{"formula": "intermetallic Al₂Sc", "sg": "Fd-3m", "case": "unsupported (111) film with a thickness of 2.84 nm, made, slab of 25 atomic layers cleaved to leave Al 1.64 Å above the underlying Sc plane on each face", "xc": "PBEsol on rescaled r²SCAN geometries", "density of states at the Fermi level [states/(eV atom)]": 0.564}
{"formula": "wurtzite GaN", "sg": "P63mc", "case": "As on N's site next to Fe on Ga's site, charge +2, spin 5/2, about Cs symmetry, nucleus: Ga with 4 N at 1.93 to 1.96 Å, 3.29 Å from the atom with the most spin, mean of 2 alike", "xc": "r²SCAN on HSE06 geometries", "remark": "a state with opposed spins is lower; not HSE06's ground state; not a gapped ground state in this method; the isotropic part lacks core polarization; in a test radical the isotropic part was over 25% off the all-electron value", "isotropic ⁶⁹Ga hyperfine coupling a [MHz]": 7.06, "axial ⁶⁹Ga hyperfine coupling b (A∥ = a + 2b) [MHz]": 1.23}
{"formula": "interstitial H near the interface of pseudomorphic In0.5Ga0.5P on GaAs(001)", "case": "5.3 Å into the In0.5Ga0.5P from interface 1, bonded to 1 P at charge +1, bonded to 1 Ga at charge -1", "xc": "HSE06 hybrid DFT", "remark": "one site in one model; a metastable level; its depth differs with its charge; this method missed its lab check; includes rebonding", "vertical level above valence band of GaAs (charge 0 to -1) [eV]": 1.47, "relaxation energy after the vertical transition (charge 0 to -1) [eV]": 0.92, "mass-weighted displacement ΔQ between the charge states (0/-1) [amu^½ Å]": 7.0}
{"formula": "one H₂O added to a-Ga-Zn-O (Ga:Zn = 1:2), either as a molecule or as 2 OH", "xc": "HSE06 (relaxed in HSE06)", "remark": "a learned potential made the glass; not checked against measurements, and a related check on crystals missed", "standard deviation over sites beside voids of the energy as two hydroxyls less that as the whole molecule [eV]": 0.24}
{"formula": "GeSe₂ in the amorphous state", "case": "reaction Se-Se + HCl → Se-Cl + H-Se of one molecule with one Se-Se bond, at one 2.34 Å bond picked for a low transition state and for a low product, with the attacked Se bonded to 1 Se and 1 Ge, and the leaving Se to 1 Se and 1 Ge at an angle of 101° to the bond", "xc": "r²SCAN+rVV10", "remark": "not checked against measurements; a learned potential made the glass; counted from a lower form of the glass", "energy of the molecule beside the bond before it reacts (relative to the free gas and the empty glass) [eV]": -0.43}
{"formula": "exit-channel complex of the gas-phase Ga(C₂H₅)₃ + Ga(CH₃)₃ → Ga(C₂H₅)₂(CH₃) + Ga(C₂H₅)(CH₃)₂ ligand exchange", "case": "multiplicity: singlet", "xc": "ωB97X-D3(BJ)", "Ga-C distance (longer bond that the reaction forms) [Å]": 2.18, "Ga-C Mayer bond order (longer bond that the reaction forms)": 0.57}
{"formula": "hydroxylated monoclinic HfO₂(-111) with terminal and bridging OH densities of 2.3 and 2.3 nm⁻² respectively", "case": "band of the antisymmetric Si-C stretch of CH3 bonded to Si (mixed with the rock of CH3 bonded to Si; 2 modes per cell) at the reacting site after the step O-H* + SiMe3(NMe2) → O-SiMe3* + HNMe2, lateral cell size 1.3 nm²", "xc": "r²SCAN+rVV10", "remark": "such values missed their lab check in r2SCAN+rVV10; the product may have lower forms", "harmonic wavenumber (intensity-weighted mean) [cm-1]": 684, "harmonic wavenumber with D in place of H [cm-1]": 563}
{"formula": "reaction Ir(EtCp)(cod)* → Ir(cod)* + (EtCp)* on Ir(211) precovered with 5.5 H per nm²", "case": "1.82 nm² cell, cod: 1,5-cyclooctadiene", "xc": "r²SCAN+rVV10//rev-vdW-DF2", "remark": "the same calculation in rev-vdW-DF2 missed its lab check on clean surfaces' barriers; an adsorbate's ring lies on the surface, and has nearly left its metal; the barrier may be far too high, as the path may not begin at the reactant's lowest pose; DFT didn't follow the whole path", "activation barrier from the adsorbed reactant [eV]": 2.76}
{"formula": "a-In-Ga-O (cation ratio In:Ga = 1:5)", "case": "O atom (bonded to 3 Ga at 1.87 to 2.27 Å), undefected host, quenched structure no. 7", "xc": "r²SCAN with semicore states", "remark": "such values missed their lab check; a learned potential made the glass", "quadrupole coupling C_Q of ¹⁷O [MHz]": 5.82}
{"formula": "La₂Si₂O₇ in the amorphous state", "case": "reaction La-O + CH3OH → La-OCH3 + H-O of one molecule with one La-O bond, one typical site with d(La–O) = 2.74 Å, CN(attacked La) = 7 O, CN(leaving O) = 4 La, ∠La–O–La = 94°, 105° and 133° to this bond", "xc": "transition-state theory on r²SCAN+rVV10", "remark": "not checked against measurements; a learned potential made the glass; other bonds change too; no tunnelling or back reaction", "log10 of the prefactor in s⁻¹ (including the zero-point term, 25 °C)": 12.8, "log10 of the prefactor in s⁻¹ (including the zero-point term, 400 °C)": 13.1, "log10 of the prefactor in s⁻¹ (including the zero-point term, 900 °C)": 13.2}
{"formula": "a-In-Zn-O (cation ratio In:Zn = 1:3)", "case": "In atom (bonded to 5 O; 3.54 Å from the defect) at an O vacancy with one H 3.0 Å away (charge -1; as H on metal; the missing O was bonded to 1 In and 3 Zn; the metals nearest to the vacant site are Zn at 1.4 Å, Zn at 1.5 Å, In at 2.1 Å, Zn at 2.5 Å and Zn at 3.2 Å)", "xc": "r2SCAN meta-GGA", "remark": "not checked against measurements; a learned potential made the glass; it may ionize in a larger cell; metals trap two of the electrons, and in HSE06 such forms are almost never as stable as charge +1; without the cell's charged background, about 0.2 eV higher per unit of positive charge; with the core hole its sign may differ", "initial-state In 1s binding-energy shift (relative to its element's mean in the defect-free film) [eV]": -0.41, "initial-state In 1s binding-energy shift (relative to the same atom without the defect) [eV]": -0.06}
{"formula": "α-cristobalite SiO₂(101) with a single-silanol density of 4.9 nm⁻²", "case": "band of the Si-O stretch of O bonded to Hf and Si (one mode per cell) at the reacting site before the step O-Hf(C5H5)(OH)2* + H2O → O-Hf(OH)3* + CpH (earlier: HfCp(NMe2)3 binds at O-H and loses NMe2 as HNMe2, then H2O replaces the grafted group's NMe2 with OH, releasing HNMe2 (twice)), lateral cell size 1.6 nm²", "xc": "r²SCAN+rVV10", "remark": "such values missed their lab check in r2SCAN+rVV10", "harmonic wavenumber [cm-1]": 1058, "harmonic wavenumber with D in place of H [cm-1]": 1061}
{"formula": "reactant complex for gas-phase abstraction from Nb(CH₃)₃Cl₂ by SiCl₃ to give Nb(CH₃)₃Cl and SiCl₄", "case": "multiplicity = 2", "xc": "PW6B95-D3(BJ)//ωB97X-D3(BJ)", "remark": "not checked against measurements", "enthalpy at 298 K relative to the separated reactants [kJ/mol]": -17.6}
{"formula": "Al2O3 on Al0.25Ga0.75N(0001)", "case": "O atom (bonded to 3 Al at 1.73 to 1.94 Å; 1.9 Å from the defect's centre; 4.2 Å into the amorphous Al2O3 from the interface at the Ga face (0001) of Al0.25Ga0.75N) at an O vacancy (charge 0; 2.7 Å into the amorphous Al2O3 from the interface at the Ga face (0001) of Al0.25Ga0.75N) in a stack", "xc": "PBEsol ΔSCF on HSE06 geometries", "remark": "atoms' shifts narrowly missed their lab check; one small model of the interface; the glass has partly ordered; atoms move off their sites", "core-level O 1s binding-energy shift (relative to the same atom without the defect) [eV]": 0.75, "initial-state part of the O 1s shift (relative to the same atom without the defect) [eV]": 0.87, "final-state (screening) part of the O 1s shift (relative to the same atom without the defect) [eV]": -0.12}
{"formula": "monoclinic zirconia", "case": "point defect Sr_{Zr}, total magnetic moment 1 μB for q = +1 and 0 μB for q = 0", "xc": "HSE06 hybrid DFT", "remark": "the same atoms are lower as another defect; such barriers missed their lab check, and real ones can be far lower", "classical capture barrier from the configuration-coordinate curves (electron capture at charge +1) [eV]": 2.00}
{"formula": "hydrolytic cleavage of the indium–phosphorus bond of the InP model compound In(OH)₂(H₂O)-PH₂ by H₃O⁺ in aqueous acid", "case": "1 extra explicit H2O, 1 M etchant, hydrolysis", "xc": "ωB97M-V/SMD//B3LYP-D4", "remark": "this method missed its lab check; the metal has fewer neighbors than in many solids, so may react far more easily than its film; the metal may hold too few waters; with so few waters the barrier may be far off; ωB97M-V's barriers on metals are below measured ones", "Gibbs energy barrier at 25 °C (largest rise from the reactants or any minimum reached first) [kJ/mol]": 111.6, "log10 of the Eyring rate per bond in s⁻¹ (25 °C, 1 mol/L of etchant)": -6.8}
{"formula": "clean anatase TiO₂(001)", "case": "etch step *Ti + *OH + HCl(g) → *Ti-Cl + H2O(g) (HCl turning OH into H2O; once the site has reacted with 1 HCl), lateral cell area of 1.28 nm²", "xc": "RPBE//r²SCAN+rVV10", "remark": "not checked against measurements; a higher saddle may lie on the way; a lower path may exist; a spin crossing wasn't calculated; other bonds change too; the path doesn't form the gaseous product; the saddle covers only a later part of the step; the saddle covers only part of the step; the surface is metastable, as it has a lower form", "reverse barrier (from the adsorbed products) [eV]": 1.80}
{"formula": "the aqueous conversion of [Co(C6H6NO6)(H2O)2]⁻ (distorted octahedral, quartet, ligand bound by 1 amine N and 3 carboxyl O) to [Co(C6H6NO6)(H2O)3]⁻ (capped octahedral, quartet, ligand bound by 1 amine N and 3 carboxyl O)", "case": "balanced by liquid water; ligand, in any protonation state: nitrilotriacetate", "xc": "LC-ωPBE-D3(BJ)/SMD//B3LYP-D4 with no outer waters", "remark": "not checked against measurements", "standard Gibbs energy change at 25 °C [kJ/mol]": 21.0}
{"formula": "metal-ferroelectric-metal stack of (001)-oriented P4mm PbTiO₃ and Ir(001) electrodes at zero bias", "case": "16 cation planes thick, ending in TiO2 below and PbO above, fcc Ir strained to fit the film, abrupt single-domain model, at the top electrode", "xc": "PBEsol with a finer k-mesh on r²SCAN+rVV10 geometries", "remark": "the same calculation in r2SCAN+rVV10 missed its lab check; carriers spilled into the film in r2SCAN+rVV10, so barriers and fields reflect a pinned band edge, not the interface; includes any change in the interface's bonding", "change in the electron barrier on polarization switching (pointing away from the electrode minus toward it) [eV]": -0.22}
{"formula": "gaseous ZnBrI", "case": "name: bromoiodozinc", "xc": "binary-encounter-Bethe (BEB) theory on G0W0 levels//ωB97X-D3(BJ)", "remark": "not checked against measurements", "total electron-impact ionization cross section at 100 eV [Å²]": 11.5, "total electron-impact ionization cross section at 200 eV [Å²]": 8.95, "total electron-impact ionization cross section at 500 eV [Å²]": 5.36, "total electron-impact ionization cross section at 1000 eV [Å²]": 3.33}
{"formula": "CH₃OH* → CH₃O* + H*, Ru(0001), 1.9 chd nm⁻² precoverage", "case": "1.59 nm² cell, chd: 1,3-cyclohexadiene", "xc": "rev-vdW-DF2", "remark": "this method missed its lab check on clean surfaces' barriers; any barrier to entering the layer is left out", "energy of the transition state relative to the gas-phase reactant [eV]": -0.05}
{"formula": "4H-silicon carbide", "case": "Mg_{Si}-Fᵢ, 4H polytype, charge +1, spin 1, on the quasi-cubic site of Si, about Cs symmetry, nucleus: Si with 4 C at 1.85 to 1.89 Å, 1.85 Å from the atom with the most spin, mean of 2 alike, the lower in isotropic coupling's size of 2 such", "xc": "PBEsol on HSE06 geometries", "remark": "the isotropic part lacks core polarization", "isotropic ²⁹Si hyperfine coupling a [MHz]": 9.03, "axial ²⁹Si hyperfine coupling b (A∥ = a + 2b) [MHz]": 0.10}
{"formula": "gaseous AsOF2", "case": "name: difluorooxoarsenic", "xc": "binary-encounter-Bethe (BEB) theory on Hartree-Fock orbitals with an ωB97M-V threshold", "remark": "this method missed its lab check; its ionization threshold is unsure", "peak total electron-impact ionization cross section [Å²]": 5.64}
{"formula": "otherwise H-covered Si(110)", "case": "reaction GeCl4(g) → GeCl3* + Cl* (dissociative adsorption) at two top atoms that face each other across a trough (bare Si and bare Si), 1.25 nm² cell", "xc": "r²SCAN+rVV10", "remark": "this method missed its lab check on barriers", "activation barrier (from the adsorbed state) [eV]": 0.03, "transition-state energy (relative to the separated reactants) [eV]": -0.33, "reverse barrier [eV]": 2.61, "overall barrier (largest rise from any state to a later one) [eV]": 0.03}